DFT results

| Formula | Space group | System | experiment | Functional | Remark | Result |
|---|---|---|---|---|---|---|
| Hf₁₅SnO₃₂ | P1, triclinic | - | - | r²SCAN | - | bulk modulus 204 GPa |
| Li₃CuO₃(101) surface | P4₂/mnm, tetragonal | - | - | r2SCAN+rVV10 | - | ionization energy 4.84 eV |
| Y₂B₄C | Immm, orthorhombic | - | - | r²SCAN | - | formation energy -0.65 eV per atom |
| In2O(PO4) | P-1 | (10-2) surface | - | HSE06, as a correction to r2SCAN+rVV10 | - | ionisation energy by HSE06 7.01 eV; electron affinity by HSE06 3.56 eV |
| BaYFe2O5 | Pmma | - | - | r2SCAN+U | - | magnetic moment 0.00 μB per atom |
| Sc₃Rh₄Ga(0001) surface | R3̄m, rhombohedral | - | - | r²SCAN | - | surface energy 2.03 J/m² |
| TaVO5 | C2/c | - | - | r2SCAN+U | - | shear modulus 41 GPa; Young's modulus 100 GPa |
| SrLa₇Ti₈Sb₈O₄₈ | C2, monoclinic | - | - | r2SCANh | the magnetic order is undecided | largest atomic moment 0.16 μB; magnetisation 0.01 T |
| Hf₂ZrAs(131) surface | Cmcm, orthorhombic | - | - | r²SCAN | - | work function 3.62 eV |
| Mn₉Fe₄Ga₁₁ | Cmmm, orthorhombic | - | - | r²SCAN | - | formation energy -0.12 eV per atom |
| HgAu₂SiSe₂S₂ | C2, monoclinic | - | - | r²SCAN | - | volume 25.8 Å³ per atom |
| Nb2PdTe6 | C2/m | - | - | rev-vdW-DF2 | - | formation energy -0.40 eV per atom |
| Sc₄PtTe | P2₁/m, monoclinic | - | - | r²SCAN | the magnetic order is undecided | largest atomic moment 0.09 μB; magnetisation 0.03 T; size of the spin polarisation at Fermi level 2 %; lead of parallel spins over the best other order 1 meV per magnetic atom |
| MoSeS (molybdenum sulfoselenide) | P3̄m1, trigonal | tin dopant on a selenium site (Sn_Se) | - | the study of a defect (r2SCAN+rVV10, against HSE06's band edges) | - | defect's formation energy in mid-gap, under the growth that favours it 1.44 eV |
| NaSr3Be3(BO3)3F4 | R3m | - | - | HSEsol | - | magnetic moment 0.00 μB per atom |
| InAlP2 | P-4m2 | (100) surface | - | r²SCAN | - | surface energy 0.87 J/m² |
| Cu₂Cd₃Cl₈ | C2/m, monoclinic | - | - | HSE06 | - | calculated least direct gap 3.25 eV |
| AgScSe₂ | P3̄m1, trigonal | - | - | HSE06 | - | calculated band gap 1.57 eV |
| hcp nickel(101̄0) surface | - | - | Ni (Fm-3m): mean surface energy = 1.94 J/m² (at melting point, in vacuum, zero creep) | r²SCAN | - | surface energy 2.16 J/m² |
| Sr3PtBi2 | Pnma | - | - | r2SCAN+rVV10 | - | bulk modulus 39 GPa |
| InGa2N3 | Cmc21 | - | - | r²SCAN | - | binding energy of a hydrogen-like donor 16.2 meV; orbital radius of a hydrogen-like donor 40.2 Å; static permittivity that screens a point charge 11.1 |
| Ni₃₁Si₁₂ | P321, trigonal | neon interstitial (Neᵢ) | - | r²SCAN | - | change of the cell's net moment with one Ne atom added 0.00 μB |
| Hf2BN | Cmcm | - | - | r2SCAN+rVV10 | - | density 13.01 g/cm³; energy above competing phases 62 meV/atom; cohesive energy 7.52 eV/atom; states at Fermi level 0.24 per eV per atom |
| HfZr2Ge2 | P4/mbm | - | - | r2SCAN+rVV10 | - | volume 19.1 Å³ per atom |
| SnSiO₄ | I4̄, tetragonal | - | - | HSE06 | - | volume 18.4 Å³ per atom |
| SrPb₂(BO₃)₂ | P3̄, trigonal | - | - | r2SCAN+rVV10 | - | volume 16.9 Å³ per atom |
| ScInS3 | Cmc21 | - | - | r2SCAN+rVV10 | - | calculated band gap 1.98 eV |
| CaNi₂Si | P6₃/mmc, hexagonal | - | - | r²SCAN | - | shear modulus 43 GPa; Young's modulus 112 GPa |
| NaInSb(001) surface | C2/m, monoclinic | - | - | the study of adsorption in HSE06+D4 (starting from r2SCAN's structures) | - | adsorption energy of CO by HSE06+D4 -0.23 eV |
| Ti₃MnCo₄(011̄8) surface | R3̄m, rhombohedral | - | - | RPBE | - | adsorption energy of whole H2O in RPBE -0.61 eV |
| LaNd₃Ga₄O₁₂ | Pm, monoclinic | - | - | r²SCAN | - | volume 11.6 Å³ per atom |
| Dy₃Y₂Se₇ | C2/m, monoclinic | - | - | r²SCAN | - | volume 25.9 Å³ per atom |